DFT results

With r2SCAN+rVV10, we obtain for the reaction RuCpEt(CO)2 → Ru(C5H5)Et(CO)* + CO (RuCpEt(CO)2 = dicarbonyl(cyclopentadienyl)(ethyl)ruthenium) at a full inhibitor layer of acetic acid (bound by AcOH + OH* → C2H3O2* + H2O; 3.4 per nm²), less one molecule per cell, on amorphous SiO2 surface with an OH density of 4.1 nm⁻² (1.45 nm² surface unit cell) (remark: not checked against measurements; an unconfirmed saddle; one patch of a glass that a learned potential made; the slab has a lower form) a transition-state energy (relative to the separated reactants) of 1.63 eV, an activation barrier (from the adsorbed state) of 2.38 eV and a shift of the transition-state energy by the inhibitor (inhibited less uninhibited surface, each at its best site) of 0.29 eV.